Simulation summary

r2SCAN meta-GGA run on CaCo2Ge2 (No. 139) finished: density = 6.13 g/cm3, decomposition energy (negative if stable) = -53 meV per atom, atomization energy per atom = 4.25 eV atom⁻¹, total density of states (TDOS) at EF = 0.29 per eV per atom
r2SCAN+U run on RaLaMn2O6 (P4/mmm) finished: density = 7.72 g/cm3, decomposition energy (negative if stable) = 37 meV per atom, total density of states (TDOS) at EF = 0.10 per eV per atom
r2SCAN meta-GGA run on AgAl4 (No. 166) finished: density = 4.43 g/cm3, decomposition energy (negative if stable) = 10 meV per atom, atomization energy per atom = 3.45 eV atom⁻¹, total density of states (TDOS) at EF = 0.30 per eV per atom
r2SCAN meta-GGA run on Ba3MgSn3 (No. 63) finished: density = 5.02 g/cm3, decomposition energy (negative if stable) = 113 meV per atom, atomization energy per atom = 3.16 eV atom⁻¹, total density of states (TDOS) at EF = 0.46 per eV per atom